First-principles data

When In4Al2AsSb5 [P3m1] is calculated with SevenNet-0 (machine-learned potential), the E_form is -0.14 eV per atom.

We ran MACE-MPA-0 (machine-learned potential) on Pt2GeSi [P21] (remark: doubtful) and found that its E_form is -0.43 eV per atom.

When orthorhombic Ti4CoAl7 [Imm2, #44] is calculated with AM05, the E_form is -0.41 eV per atom.

We ran GGA-PBE on La2ScLuO6 [Pm] and found that its E_form is -3.42 eV per atom.